First-principles data

Compound & System & Theory & Remark & Result \\
\hline
bare CoSi2(111), ending in a Si-Co-Si trilayer & Cl atom (in Cl3Zr; bonded to Zr, and to Si of the surface; one of 2 alike) of reacted ZrCl4 (split into Cl3Zr (on Co and Si) and Cl (on Co and Si)), coverage 0.91 per nm² & PBEsol ΔSCF on r²SCAN+rVV10 geometries & not checked against measurements; other products may be lower & core-level Cl 2p3/2 binding-energy shift (relative to Cl bonded to Zr in gaseous ZrCl4, after adding the adsorbate-free surface's work function) -2.00 eV \\
alpha-quartz SiO$_{2}$(0001) bearing 9.7 geminal silanol groups per square nanometer & Cl atom (bonded to Zr; one of 4 alike) of intact adsorbed ZrCl4, 0.70 nm⁻² coverage & PBEsol ΔSCF on r²SCAN+rVV10 geometries & not checked against measurements & core-level Cl 2p3/2 binding-energy shift (relative to Cl bonded to Zr in gaseous ZrCl4) -1.82 eV \\